Q: What does r2SCAN give for the (10-11) surface of Y3Mg2TiS8 (R-3m) (ending in half a plane of Y over Mg)?
A: The surface energy per unit area is 0.78 J/m2.

Q: What does DD-RSH-CAM give for a Se-site vacancy in Nb$_2$Se$_9$ (No. 2) (2i site at (0.23, 0.43, 0.09)) (remark: further charges may be stable; From another starting structure this defect rearranged the whole cell, so a lower form exists, its energies are upper limits, and its levels may be wrong)?
A: The (2+/+) charge transition level above the VBM is 0.04 eV, the (2+/+) charge transition level below the CBM is 1.61 eV, the (+/0) charge transition level above the VBM is 0.53 eV, the (+/0) charge transition level below the CBM is 1.12 eV, the (0/2−) charge transition level above the VBM is 1.32 eV and the (0/2−) charge transition level below the CBM is 0.33 eV.

Task: estimate the r2SCAN result for the (10-10) surface of La3MnGaS7 (P63) (ending in half a plane of Mn over S).
Answer: atom-projected moment m of the Mn atoms closest to the surface 3.96 Bohr magnetons

Task: estimate the r²SCAN with HSE06 band edges result for a Si atom occupying a B lattice site in PbB$_4$O$_7$ (No. 31) (site multiplicity 4, Wyckoff letter b, coordinates 0.12, 0.67, 0.49) (remark: further charges may be stable).
Answer: unpaired-electron count n$_{unp}$ at a net charge of +1 0.00 and unpaired-electron count n$_{unp}$ at a net charge of 0 1

Q: What does r2SCAN give for a (110)-oriented surface of Heusler Co$_2$FeSi (Co$_2$FeSi-terminated, with Co$_2$FeSi beneath)?
A: The surface energy per unit area is 2.32 J/m2.

Task: estimate the r2SCAN result for a (10$\bar{1}$)-oriented surface of Sr$_3$IrO$_6$ (No. 14) (O-terminated, with O and O beneath, from the bulk band edges).
Answer: electron affinity χ 4.13 eV

Task: estimate the r²SCAN with HSE06 band edges result for H at an interstitial site in karrooite (MgTi$_2$O$_5$) (No. 63) (remark: further charges may be stable).
Answer: ZPL for capture of a valence-band hole (initial charge state 0) 3.85 eV, lattice relaxation energy for hole capture by the 0 charge state 0.82 eV, average phonon energy for hole capture in charge state 0 83 meV, S (Huang–Rhys, lower bound) for h⁺ capture at q = 0 9.9, classical activation energy for non-radiative capture of a hole by the defect with charge 0 2.79 eV and PL peak position for radiative hole capture by the 0 charge state 3.03 eV

Q: What does r²SCAN on a learned potential's paths give for P vacancy hopping in zincblende AlP (No. 216) (ion charge: -3, path: the easiest)?
A: The migration energy is 2.46 eV.

Q: What does HSE06 give for a N atom occupying an O lattice site in Sr$_3$WO$_6$ (No. 148) (18f site at (0.03, 0.17, 0.9)) (remark: further charges may be stable)?
A: The (3+/2+) charge transition level above the VBM is 0.29 eV, the (3+/2+) charge transition level below the CBM is 4.44 eV, the (2+/−) charge transition level above the VBM is 1.81 eV and the (2+/−) charge transition level below the CBM is 2.92 eV.

Q: What does r²SCAN on a learned potential's paths give for Na migration by the vacancy mechanism in Na2MgAlF7 (Imma) (charge: 1, path: the easiest that leads in all three directions)?
A: The E$_m$ (3D) is 0.58 eV.

Q: What does r2SCAN give for an electron trapped by its own lattice distortion in ZnRhF$_5$ (No. 15)?
A: The trapping energy is 0.61 eV, the trap level below the conduction band edge is 1.53 eV, the strain energy of the distorted lattice is 0.92 eV and the barrier height for site-to-site hopping is 0.17 eV.

Q: What does r2SCAN give for a (001)-oriented surface of RhCuGa$_2$ (No. 67) (terminated by half a layer of Ga, with Rh beneath)?
A: The tensile surface stress τ averaged over in-plane directions is 1.6 N/m.

Task: estimate the r2SCAN result for a (001)-oriented surface of NbSiAs (No. 129) (As-terminated, with Nb beneath).
Answer: Δz of surface As (positive away from the slab center) 0.00 Å

Task: estimate the r²SCAN+rVV10 result for the (100) surface of C2H8Cl2CuN4 (C2/c) (ending in H over H, C, H, H and H).
Answer: surface energy per unit area 0.18 J/m2

Task: estimate the HSE06 result for a Be atom occupying a Sn lattice site in cassiterite (SnO$_2$).
Answer: (2+/+) charge transition level above the VBM 1.11 eV, (2+/+) charge transition level below the CBM 1.73 eV, (−/2−) charge transition level above the VBM 1.52 eV and (−/2−) charge transition level below the CBM 1.32 eV

Task: estimate the r²SCAN with HSE06 band edges result for interstitial Zr in La$_4$Zr$_3$O$_{12}$ (No. 1) (at the defect's most favorable μ limit).
Answer: defect formation energy at the valence band maximum (q = +4) -12.82 eV, defect formation energy at the valence band maximum (q = +3) -9.19 eV, defect formation energy at the valence band maximum (q = +2) -5.27 eV, defect formation energy at the valence band maximum (q = +1) -1.30 eV, defect formation energy at the valence band maximum (q = 0) 3.18 eV and defect formation energy at the valence band maximum (q = -1) 7.81 eV

Q: What does HSE06 give for an oxygen–hafnium divacancy (V$_{O}$–V$_{Hf}$) in ordered Hf$_{0.5}$Zr$_{0.5}$O$_2$ (No. 7) (long-range-ordered alloy) (remark: the host may rearrange around v_Hf–v_O(+1); the host may rearrange around v_Hf(-1); v_Hf can rearrange into a lower defect)?
A: The complex binding energy ((V$_{Hf}$–V$_{O}$)[+] formed from V$_{Hf}$[−] + V$_{O}$[2+], positive if bound) is 1.70 eV.

Q: What does r²SCAN with HSE06 band edges give for Si vacancy in BeCdSi2P4 (I-4) (site 2b at 0 0 0.5)?
A: The (2+/0) charge transition level above the VBM is 0.37 eV and the (2+/0) charge transition level below the CBM is 1.69 eV.

Q: What does HSE06 give for As on Si's site in diamond cubic Si (Fd-3m)?
A: The magnetic moment (q = +1) is 0 Bohr magnetons.

Q: What does r²SCAN+U give for orthorhombic LaFeO$_3$ (No. 62)?
A: The ΔE$_{hull}$ is 0.0 meV per atom and the calculated density is 6.60 g/cm3.
Experimentally, LaFeO3 (Pnma) has a density of 6.631 g/cm³ (perovskite, from unit-cell volume).

Task: estimate the r²SCAN with HSE06 band edges result for S vacancy in BiCdS2Br (C2/m) (site 4i at 0.36 0 0.95) (remark: further charges may be stable).
Answer: photoluminescence linewidth at 300 K for recombination of a valence-band hole with the defect in charge state 0 0.46 eV

Task: estimate the r2SCAN result for the (10-11) surface of TaCr2 (P63/mmc) (ending in half a plane of Cr over 2 Cr).
Answer: work function φ 4.22 eV

Q: What does HSE06 give for N on O's site next to N on O's site in α-quartz GeO2 (P3121) (remark: the host may rearrange around N_O–N_O(+2))?
A: The magnetic moment (q = +2) is 0 Bohr magnetons.

Q: What does r²SCAN with HSE06 band edges give for an O-site vacancy in β-K2SO4-type Ba$_2$SiO$_4$ (Wyckoff position 4c at (0.49, 0.25, 0.58)) (remark: further charges may be stable; From another starting structure this defect rearranged the whole cell, so a lower form exists, its energies are upper limits, and its levels may be wrong)?
A: The photoluminescence linewidth at 300 K for recombination of a valence-band hole with the defect in charge state 0 is 0.72 eV.